Computed values

Compound; Symmetry; Case; experiment; Theory; Formation energy per atom [eV per atom]
LaAuTe2; P-421m; no spin; -; r2SCAN; -1.10
CoTiO3; R-3; -; formation enthalpy = -1207 kJ/mol (298 K); r2SCAN; -2.47
Ca5Ni3; No. 12; -; -; r2SCAN; -0.01
Ti4CoBi2; No. 140; -; -; r2SCAN; -0.33
Na2HgGeSe4; I-4; -; -; r2SCAN; -0.72
K2Pb2Se3; No. 15; -; -; r²SCAN+rVV10; -0.94
K2In2SnO6; Cmcm; -; -; r2SCAN; -1.86
MgIn8; I4/mmm; -; -; r2SCAN; -0.03